Formula, System, Method, Remark, Result
HCOO* on Mo(110), A = 1.12 nm², optB88-vdW//rev-vdW-DF2, -, "E_f/adsorbate (mean) at 11.6 per nm², gas references H2O, CH4 and H2 0.95 eV"
CH3C-covered Si-terminated tetragonal MoSi2(112), A = 1.24 nm², RPBE//rev-vdW-DF2, not checked against measurements; lies above a mixture of thinner and denser layers in rev-vdW-DF2, "average formation energy per adsorbate at a coverage of 4.0 nm⁻², relative to gas-phase CH4 and H2 2.27 eV"